{"compound": "orthorhombic perovskite SrHfO3", "space_group": "No. 62", "system": "(001) face, t_film = 8.6 Å", "method": "DFT (PBEsol)", "electron affinity (EA) [eV]": 2.2}
{"compound": "tetragonal LiInO2", "system": "(001) face, t_film = 4.8 Å", "method": "HSE06@PBE", "electron affinity (EA) [eV]": 4.5}
{"compound": "ordered Hf0.75Ti0.25S2", "space_group": "No. 10", "system": "2D sheet, 2L", "method": "hybrid DFT (HSE06)", "electron affinity (EA) [eV]": 5.2}
{"compound": "BiSbTe3", "space_group": "No. 12", "system": "2D sheet, 1 layer thick", "method": "DFT (LDA)", "electron affinity (EA) [eV]": 4.6}